| Compound | Symmetry | System | Functional | Remark | Result |
|---|---|---|---|---|---|
| 4H-SiC | P63mc, #186 | complex formed by a substitutional Cl impurity at the C site and a substitutional vanadium impurity at the Si site, 4H host, +3 charge state, spin-1/2 center at quasi-cubic C and Si sites, symmetry close to Cs | DD-PBE0 on HSE06 geometries | - | total net spin on carbon atoms 0.03 electrons; total net spin on chlorine atoms 0.01 electrons; total net spin on silicon atoms 0.04 electrons; total net spin on vanadium atoms 0.92 electrons |
| HfO2 | Pca21 | C on O's site next to F on O's site, charge 0, spin 1/2, on the O site with 3 Hf at a mean 2.10 Å and the O site with 4 Hf at a mean 2.18 Å, about C1 symmetry | DD-PBE0 on HSE06 geometries | this charge is never the stable one; the electron may be partly the host's own | total net spin on carbon atoms 0.68 electrons; total net spin on fluorine atoms 0.00 electrons; total net spin on hafnium atoms 0.12 electrons; total net spin on oxygen atoms 0.20 electrons |
| diamond (C) | - | Mg_C–V_C, spin-3/2 defect with charge +1, near-C_2h configuration | r2SCAN on HSE06 geometries | a state with opposed spins is lower; the ground state is unsure | total net spin on carbon atoms 2.86 electrons; total net spin on magnesium atoms 0.14 electrons |
| bixbyite In2O3 | - | C_O–Ti_In, net charge +2, electron spin 1/2, host In site with 6 bonds to O averaging 2.19 Å, symmetry close to C1 | PBEsol on HSE06 geometries | - | total net spin on carbon atoms 0.49 electrons; total net spin on indium atoms 0.10 electrons; total net spin on oxygen atoms 0.35 electrons; total net spin on titanium atoms 0.05 electrons |